DFT results

Q: What does HSE give for tetragonal β-bismuth trioxide?
A: The net spin moment is 0.00 μB per atom.

Task: estimate the DD-r2SCANH with spin-orbit coupling result for In10Cd4CuAg5Li4S24 (space group P-4).
Answer: excess of the smallest direct bandgap over the fundamental bandgap at the DD-r2SCANH level 0.00 eV